With transition-state theory on HSE06-D3(BJ)//r2SCAN+rVV10 with a ωB97M-V cluster correction, we obtain for the etch step (*O)SiCl3 + HCl(g) + H2O(g) → *OH + H2O(g) + SiCl4(g) (HCl breaking the last Si-O back bond, with H2O as the proton's relay; once the site has reacted with 1 HCl) on geminal-silanol-terminated α-quartz SiO2(0001) (9.7 OH nm⁻²) (1.44 nm² cell) (remark: r2SCAN+rVV10 missed its lab check on barriers; a higher saddle may lie on the way; a proton is already shared or passed in the adsorbed state) a log base 10 of the per-second reaction rate constant of the adsorbed species at 25 °C of -7.9, a log base 10 of the per-second reaction rate constant of the adsorbed species at 250 °C of 1.5 and a log base 10 of the per-second reaction rate constant of the adsorbed species at 600 °C of 6.6. Calculations on the etch step (*Ge)GeH2(OH) → *GeH + GeH(OH)(g) (GeH(OH) leaving) on Ge(111) with a monolayer of H (one on each outermost Ge atom) (1.25 nm² cell) with transition-state theory on HSE06-D3(BJ)//r2SCAN+rVV10 (remark: r2SCAN+rVV10 missed its lab check on barriers) yield a log10(k/s⁻¹) for barrier crossing at 25 °C of -14.8, a log10(k/s⁻¹) for barrier crossing at 250 °C of -2.3 and a log10(k/s⁻¹) for barrier crossing at 600 °C of 4.4. With transition-state theory on HSE06-D3(BJ)//r2SCAN+rVV10, we obtain for the reaction Si-H* + Zr(NMe2)4 → Si-Zr(NMe2)3* + HNMe2 (ligand exchange on a hydrogen-ended surface) on H-passivated Si(111) with a single H on every outermost Si atom (1.15 nm² cell) (remark: not checked against measurements; a lower path may exist) a base-10 log of the elementary-step rate constant, in s⁻¹, from the adsorbed initial state at 100 °C of 5.8, a base-10 log of the elementary-step rate constant, in s⁻¹, from the adsorbed initial state at 200 °C of 7.3, a base-10 log of the elementary-step rate constant, in s⁻¹, from the adsorbed initial state at 300 °C of 8.3 and a base-10 log of the elementary-step rate constant, in s⁻¹, from the adsorbed initial state at 400 °C of 9.0. With transition-state theory on HSE06-D3(BJ)//r2SCAN+rVV10, we obtain for the etch step (*N)SiF3 + HF(g) + H2O(g) → *NH + H2O(g) + SiF4(g) (HF breaking the last Si-N back bond, with H2O as the proton's relay; once the site has reacted with 2 HF) on β-phase Si3N4 (0001) surface functionalized with fluorine at 6.0 atoms/nm² and NH at 6.0 groups/nm² (1.50 nm² cell) (remark: r2SCAN+rVV10 missed its lab check on barriers) a log base 10 of the per-second reaction rate constant of the adsorbed species at 25 °C of -11.2, a log base 10 of the per-second reaction rate constant of the adsorbed species at 250 °C of -2.0 and a log base 10 of the per-second reaction rate constant of the adsorbed species at 600 °C of 2.8. Calculations on the reaction Si-H* + ZrCp(NMe2)3 → Si-Zr(C5H5)(NMe2)2* + HNMe2 (ligand exchange on a hydrogen-ended surface) on H-terminated Si0.5Ge0.5(100)-(2×1) with one H per dimer atom (1.22 nm² cell) with transition-state theory on ωB97M-V//r2SCAN+rVV10 (remark: not checked against measurements; a lower path may exist; one random arrangement of the alloy) yield a log10[k(100 °C)/s⁻¹], starting from the adsorbed state of 2.8, a log10[k(200 °C)/s⁻¹], starting from the adsorbed state of 4.8, a log10[k(300 °C)/s⁻¹], starting from the adsorbed state of 6.2 and a log10[k(400 °C)/s⁻¹], starting from the adsorbed state of 7.1. With transition-state theory on rev-vdW-DF2//r2SCAN+rVV10, we obtain for the reaction O-ZnEt* + H2O → O-Zn(OH)* + C2H6 (co-reactant's ligand exchange; following O-H* + ZnEt2 → O-ZnEt* + C2H6; the grafted Zn is bonded to one O and one OH of the surface) on hydroxylated rutile SnO2(110) with 4.7 terminal OH and 4.7 μ-OH per nm² (1.29 nm² cell) (remark: r2SCAN+rVV10 missed its lab check on barriers; a lower path may exist; sensitive to the slab's thickness) a log10[k(300 °C)/s⁻¹], starting from the adsorbed state of 3.5 and a log10[k(400 °C)/s⁻¹], starting from the adsorbed state of 4.9. With transition-state theory on HSE06-D3(BJ)//r2SCAN+rVV10, we obtain for the reaction O-H* + Ni(iPr-amd)2 → O-Ni(iPr-amd)* + HiPr-amd (first ligand exchange; iPr-amd = N,N'-diisopropylacetamidinato) on hydroxylated α-Al2O3 substrate, (0001) face, bridging OH site density 15.3 nm⁻² (1.37 nm² cell) (remark: r2SCAN+rVV10 missed its lab check on barriers; a higher saddle may lie on the way; a spin crossing wasn't calculated; crowded by its periodic images; the products lie above the transition state) a log10[k(100 °C)/s⁻¹], starting from the adsorbed state of 7.7, a log10[k(200 °C)/s⁻¹], starting from the adsorbed state of 8.9, a log10[k(300 °C)/s⁻¹], starting from the adsorbed state of 9.6 and a log10[k(400 °C)/s⁻¹], starting from the adsorbed state of 10.2.